Simulation summary

AlCr2ScS6 in R3, no. 146
functional: TPSSh
theoretical max. energy gap near E_F: 1.454 eV
theoretical ε(lowest unoccupied) − ε(highest occupied): 1.454 eV
maximum local spin moment: 3.000 μB

SnMgGe2O7 in C2, no. 5
functional: HSE
unit-cell parameter a: 6.561 Å
b: 8.575 Å
c-axis length: 4.903 Å
conventional-cell β: 103.5 deg

Y2N (10-11) in R-3m, no. 166, 8.9 Å thick
functional: MS0
remark: doubtful: it includes the strain energy of another functional's geometry
surface energy σ: 1.26 J/m²

Ga2Fe3 (10-11) in R-3m, no. 166, 8.3 Å thick
functional: r²SCAN
net magnetic moment μ: 1.47 Bohr magnetons per atom

thortveitite (Sc2Si2O7) in C2/m, V substituting for Si, 1 in 8
functional: HSE
unit-cell parameter a: 6.467 Å
b: 8.547 Å
c-axis length: 4.745 Å
mean distance between the dopant and its 4 nearest neighbours: 1.775 Å
volume change per atom: 1.300 %

Cd2Al7GeAs8S2 in R3m, middle pair
functional: HSE
remark: doubtful: it includes the strain energy of another functional's geometry
pairwise interaction energy ΔE_int (positive = repulsive): 0.052 eV

AuBa2N2 in P-1, no. 2, neutral nitrogen vacancy, 30-atom host supercell
functional: HSE12s
electronic density of states near the Fermi level (within about 0.4 eV): 0.340 states/eV per atom

Ir6TiMg5 (0 0 1) in Immm, no. 71, 19.5 Å thick
functional: r²SCAN
work function Φ: 4.18 eV

Sc2InN3 in Pmmn, (010) surface, 9.1 Å film
functional: HSE12
remark: doubtful: it includes the strain energy of another functional's geometry
surface energy σ: 1.17 J/m²

ferric arsenate in C2, no. 5, substitutional manganese on the iron site, substitution level 1/4
functional: GGA-PBEsol
theoretical max. energy gap near E_F: 1.057 eV
theoretical ε(lowest unoccupied) − ε(highest occupied): 1.057 eV

Sr2CuNi3Sb4 in C222, Ag substituting for Ni (5-fold site), 1 in 9
functional: GGA-PBEsol
electronic density of states near the Fermi level (within about 0.4 eV): 0.468 states/eV per atom

Nb2Se (1 0 0) in C2/m, no. 12, 13.9 Å thick
functional: MS0
electronic density of states near the Fermi level (within about 0.2 eV): 0.473 states/eV per atom